Task: estimate the r2SCAN+rVV10 with HSE06 band edges result for hexagonal BeO(10-10)/cubic SrSe(100).
Answer: ΔE_v (BeO relative to SrSe) -2.67 eV and ΔE_c (BeO relative to SrSe) 3.98 eV

Q: What does r2SCAN+rVV10 with HSE06 band edges give for cubic SrF2(111)/tetragonal BaHfN2(001)?
A: The ΔE_v (SrF2 relative to BaHfN2) is -6.60 eV and the ΔE_c (SrF2 relative to BaHfN2) is 0.325 eV.

Task: estimate the r2SCAN+rVV10 with HSE06 band edges result for rock-salt KF(100)/rhombohedral KPrO2(10-14) (remark: 4f levels left out).
Answer: ΔE_v (KF relative to KPrO2) -3.24 eV and ΔE_c (KF relative to KPrO2) 0.137 eV

Q: What does r2SCAN+rVV10 with HSE06 band edges give for rock-salt LuN(100)/TiSi2-type RuAl2(001)?
A: The ΔE_v (LuN relative to RuAl2) is -1.27 eV and the ΔE_c (LuN relative to RuAl2) is -0.802 eV.

Task: estimate the r2SCAN+rVV10 with HSE06 band edges result for tetragonal ZnF2(110)/cubic CaTe(100).
Answer: ΔE_v (ZnF2 relative to CaTe) -4.32 eV and ΔE_c (ZnF2 relative to CaTe) -0.190 eV

Task: estimate the r2SCAN+rVV10 with HSE06 band edges result for cubic MgS(100)/ferroelectric orthorhombic HfO2(100).
Answer: ΔE_v (MgS relative to HfO2) 2.11 eV and ΔE_c (MgS relative to HfO2) -0.0977 eV

Task: estimate the r2SCAN+rVV10 with HSE06 band edges result for trigonal BaZnO2(0001)/4H SiC(10-10).
Answer: ΔE_v (BaZnO2 relative to SiC) -1.54 eV and ΔE_c (BaZnO2 relative to SiC) -0.696 eV

Q: What does r2SCAN+rVV10 with HSE06 band edges give for rock-salt LiF(100)/trigonal Ho2O2Se(0001) (remark: 4f levels left out)?
A: The ΔE_v (LiF relative to Ho2O2Se) is -5.46 eV and the ΔE_c (LiF relative to Ho2O2Se) is 3.42 eV.

Q: What does r2SCAN+rVV10 with HSE06 band edges give for cubic AlAs(111)B/InSe(0001) (P63/mmc), lattice match 2?
A: The ΔE_v (AlAs relative to InSe) is 0.849 eV and the ΔE_c (AlAs relative to InSe) is 1.71 eV.

Task: estimate the r2SCAN+rVV10 with HSE06 band edges result for cubic BaO(100)/rhombohedral RbLaO2(10-14).
Answer: ΔE_v (BaO relative to RbLaO2) 0.614 eV and ΔE_c (BaO relative to RbLaO2) -0.905 eV

Task: estimate the r2SCAN+rVV10 with HSE06 band edges result for SiO2(101) (P41212)/orthorhombic As2O5(101).
Answer: ΔE_v (SiO2 relative to As2O5) -0.735 eV and ΔE_c (SiO2 relative to As2O5) 3.03 eV

Q: What does r2SCAN+rVV10 with HSE06 band edges give for trigonal CaO2H2(0001)/cubic Rb2TeCl6(111)?
A: The ΔE_v (CaO2H2 relative to Rb2TeCl6) is -0.287 eV and the ΔE_c (CaO2H2 relative to Rb2TeCl6) is 2.78 eV.

Q: What does r2SCAN+rVV10 with HSE06 band edges give for tetragonal CdSnP2(110)/mullite-type Bi2Al4O9(100)?
A: The ΔE_v (CdSnP2 relative to Bi2Al4O9) is 1.65 eV and the ΔE_c (CdSnP2 relative to Bi2Al4O9) is -1.01 eV.

Q: What does r2SCAN+rVV10 with HSE06 band edges give for tetragonal Sr4As2O(101)/tetragonal Sr4P2O(101), lattice match 3?
A: The ΔE_v (Sr4As2O relative to Sr4P2O) is 0.204 eV and the ΔE_c (Sr4As2O relative to Sr4P2O) is 0.0468 eV.

Task: estimate the r2SCAN+rVV10 with HSE06 band edges result for cubic GaAs(110)/monoclinic Ba3As14(010).
Answer: ΔE_v (GaAs relative to Ba3As14) 0.257 eV and ΔE_c (GaAs relative to Ba3As14) -0.195 eV

Task: estimate the r2SCAN+rVV10 with HSE06 band edges result for tetragonal MnF2(110)/tetragonal MgSiAs2(110).
Answer: ΔE_v (MnF2 relative to MgSiAs2) -1.72 eV and ΔE_c (MnF2 relative to MgSiAs2) 1.34 eV

Q: What does r2SCAN+rVV10 with HSE06 band edges give for SiO2(100) (P41212)/cubic HfO2(110)?
A: The ΔE_v (SiO2 relative to HfO2) is -0.518 eV and the ΔE_c (SiO2 relative to HfO2) is 1.61 eV.

Q: What does r2SCAN+rVV10 with HSE06 band edges give for P63/mmc MoS2(0001) on Pnma LaGaO3(110)?
A: The ΔE_v (MoS2 relative to LaGaO3) is 1.40 eV and the ΔE_c (MoS2 relative to LaGaO3) is -2.66 eV.

Task: estimate the r2SCAN+rVV10 with HSE06 band edges result for cubic NaBr(110)/orthorhombic CsS(101).
Answer: ΔE_v (NaBr relative to CsS) -1.30 eV and ΔE_c (NaBr relative to CsS) 1.33 eV

Q: What does r2SCAN+rVV10 with HSE06 band edges give for cubic NaBr(100)/tetragonal BaHfN2(001), lattice match 2?
A: The ΔE_v (NaBr relative to BaHfN2) is -3.75 eV and the ΔE_c (NaBr relative to BaHfN2) is -0.552 eV.

Task: estimate the r2SCAN+rVV10 with HSE06 band edges result for cubic KCl(100)/cubic ScNiBi(100).
Answer: ΔE_v (KCl relative to ScNiBi) -5.91 eV and ΔE_c (KCl relative to ScNiBi) 0.479 eV

Q: What does r2SCAN+rVV10 with HSE06 band edges give for Fm-3m BaO(100) on Fd-3m CoAl2O4(100)?
A: The ΔE_v (BaO relative to CoAl2O4) is 1.85 eV and the ΔE_c (BaO relative to CoAl2O4) is -0.0146 eV.

Q: What does r2SCAN+rVV10 with HSE06 band edges give for cubic ScN(100)/tetragonal ZrO2(001)?
A: The ΔE_v (ScN relative to ZrO2) is 3.01 eV and the ΔE_c (ScN relative to ZrO2) is -1.75 eV.

Task: estimate the r2SCAN+rVV10 with HSE06 band edges result for trigonal MgO2H2(0001)/orthorhombic Si2N2O(110).
Answer: ΔE_v (MgO2H2 relative to Si2N2O) -0.719 eV and ΔE_c (MgO2H2 relative to Si2N2O) -0.826 eV

Q: What does r2SCAN+rVV10 with HSE06 band edges give for orthorhombic CaTiO3(100)/post-perovskite CaPtO3(110)?
A: The ΔE_v (CaTiO3 relative to CaPtO3) is -1.09 eV and the ΔE_c (CaTiO3 relative to CaPtO3) is -0.275 eV.

Q: What does r2SCAN+rVV10 with HSE06 band edges give for I4/mmm PbF4(001) on F-43m SiC(110), fit 2?
A: The ΔE_v (PbF4 relative to SiC) is -2.64 eV and the ΔE_c (PbF4 relative to SiC) is -1.10 eV.

Q: What does r2SCAN+rVV10 with HSE06 band edges give for cubic ZnGa2O4(100)/hexagonal InN(11-20)?
A: The ΔE_v (ZnGa2O4 relative to InN) is -2.29 eV and the ΔE_c (ZnGa2O4 relative to InN) is 1.45 eV.

Task: estimate the r2SCAN+rVV10 with HSE06 band edges result for TiO2(112) (I41/amd)/cubic RuS2(100).
Answer: ΔE_v (TiO2 relative to RuS2) -2.23 eV and ΔE_c (TiO2 relative to RuS2) -0.390 eV

Task: estimate the r2SCAN+rVV10 with HSE06 band edges result for Cccm SrGa2Te4(010) on R-3m RbLaO2(0001).
Answer: ΔE_v (SrGa2Te4 relative to RbLaO2) 1.48 eV and ΔE_c (SrGa2Te4 relative to RbLaO2) -2.42 eV

Task: estimate the r2SCAN+rVV10 with HSE06 band edges result for cubic LiCl(100)/Ruddlesden-Popper Ba2ZrS4(001).
Answer: ΔE_v (LiCl relative to Ba2ZrS4) -2.37 eV and ΔE_c (LiCl relative to Ba2ZrS4) 4.16 eV

Q: What does r2SCAN+rVV10 with HSE06 band edges give for hexagonal MoS2(0001)/hexagonal CdS(0001)A?
A: The ΔE_v (MoS2 relative to CdS) is 0.186 eV and the ΔE_c (MoS2 relative to CdS) is -0.560 eV.

Q: What does r2SCAN+rVV10 with HSE06 band edges give for cubic SrF2(110)/tetragonal Bi2O2Se(103)?
A: The ΔE_v (SrF2 relative to Bi2O2Se) is -4.23 eV and the ΔE_c (SrF2 relative to Bi2O2Se) is 3.90 eV.